{"formula": "single Au atom on freestanding monolayer 1H-WS2 with one W and three adjacent S atoms removed from the upper face", "case": "where it lands from below", "xc": "r2SCAN+rVV10", "remark": "this method missed its lab check", "z − z_mid, with z_mid the mid-plane of the sheet [Å]": -2.00}
{"formula": "amorphous In-Ga-Zn-O (In:Ga:Zn = 1:3:2)", "case": "Zn atom (bonded to 5 O at 1.96 to 2.42 Å), defect-free, quenched sample 3", "xc": "HSE06 on r2SCAN geometries", "remark": "such values missed their lab check; a learned potential made the glass", "⁶⁷Zn quadrupole coupling constant (C_Q) [MHz]": 18.7}
{"formula": "alpha-quartz SiO2", "sg": "P3221", "case": "interstitial Ir, net spin 0 μB at charge +3 and 1 μB at charge +2, in a metastable form at charge +2", "xc": "HISS", "remark": "an unsure charge correction", "configuration-coordinate difference ΔQ between the q = +3 and q = +2 equilibrium geometries [amu^½ Å]": 7.13, "maximum atomic displacement between charge states +3 and +2 [Å]": 0.32}
{"formula": "P63mc 4H-SiC with 1.56% substitution of C by Sb (7.6×10²⁰ cm⁻³)", "case": "periodic array of neutral dopants, site beside 4 Si (hexagonal), at the undoped r2SCAN lattice, site symmetry 3m, no spin-orbit coupling", "xc": "TASK on r2SCAN geometries", "remark": "not checked against measurements; another form is close in energy, and other methods may prefer it", "Fermi velocity relative to that of the undoped band, corrected for supercell zone folding": 1, "spectral weight of the unfolded band at the Fermi surface [%]": 94, "Sb band character at EF [%]": 3.2, "pre-doping band weight on the replaced atom at EF [%]": 0.3}
{"formula": "antipolar orthorhombic (Pbca) Hf0.5Zr0.5O2 with Al on 12.5% of the cation sites and compensating vacancies on 3.12% of the O sites", "case": "stress-free, one quasi-random Hf14Zr14Al4O62 cell", "xc": "DFT (PBEsol)", "remark": "not checked against measurements", "min(apc, bpc, cpc) [Å]": 4.976, "intermediate pseudocubic lattice parameter [Å]": 5.028, "longest pseudocubic axis [Å]": 5.175}
{"formula": "ideal flat Al-terminated AuAl(001) surface of the P21/m phase, free of adsorbates", "case": "cut with its top layer 1.02 Å above the next (Au) layer, primitive surface cell, cell with β = 92°", "xc": "r2SCAN meta-GGA", "top interlayer relaxation Δd12 (negative = contraction) [%]": -9.2}
{"formula": "hydroxylated α-Al2O3(0001), with 15.3 bridging OH per nm²", "case": "band of the bend of OH bonded to two Al (the 2nd highest in wavenumber of 3 such; one mode per cell) at the reacting site before the step O-H* + Hf(MeCp)2Me(OMe) → O-Hf(MeCp)2(OMe)* + CH4, 1.4 nm² cell", "xc": "rev-vdW-DF2", "remark": "such values missed their lab check in r2SCAN+rVV10; less sure, as it couples to atoms that were held", "wave number (harmonic) [1/cm]": 791}
{"formula": "clean (111) facet of Cu", "case": "reaction HexSH → SH* + C6H13* (HexSH = hexanethiol), 0.88 nm² cell", "xc": "r2SCAN+rVV10", "remark": "crowded by its periodic images", "Bader charge of the reacting Cu atom at the transition state [e]": 0.11, "Bader charge of the reacting C atom at the transition state [e]": -0.05, "Bader charge of the reacting S atom at the transition state [e]": -0.32}